First-principles data

triclinic C$_4$H$_5$N$_3$O$_2$ (P1, No. 1) | HSE06+D3 (remark: doubtful) | electron effective mass 2.63 m_0
rhombohedral V$_2$TiZr$_2$N$_5$ (R3m, No. 160) | SCAN+rVV10 | average DOS within approximately ±0.2 eV of the Fermi level 0.500 states/eV per atom